Computed values

Calculations on an O atom (bonded to 3 In and 1 Ga; 2.62 Å from the defect) at an O vacancy (charge 0; the missing O was bonded to 2 In and 1 Zn; nearest metals Zn at 1.7 Å, In at 1.8 Å, In at 2.2 Å, Zn at 2.7 Å and Zn at 3.1 Å) in amorphous form of InGaZnO4 with LAK on r²SCAN geometries (remark: such values missed their lab check; a learned potential made the glass) yield a C_Q(¹⁷O) of -1.40 MHz.